Computed values

Calculations on C34H54S2 (space group P-1) with HISS yield a computed band gap of 3.84 eV.
With r²SCAN+rVV10, we obtain for In2Se4Sn (space group R-3m) (R-3m configuration, 40% heteroatomic pairs) a lattice constant a of 4.033 Å, a lattice constant c of 38.74 Å, a density of 6.063 g/cm³ and a mean distance to the nearest neighbour of 2.785 Å.